DFT results

compound & case & functional & remark & ¹⁷O C_Q [MHz] \\
\hline
amorphous ternary oxide containing gallium and zinc in a mole ratio of 1 to 5 & O atom (bonded to 4 Zn at 1.93 to 2.01 Å), pristine, quenched model 7 & HSE06 on r²SCAN geometries & such values missed their lab check; a learned potential made the glass & -2.90 \\